Computed values

Ag2HgSnSe2S2 (Fmm2) by r2SCAN+rVV10 -> average net Bader charge per Ag atom 0.38 e, average net Bader charge per Hg atom 0.51 e, average net Bader charge per Sn atom 1.42 e, average net Bader charge per Se atom -0.59 e, average net Bader charge per S atom -0.76 e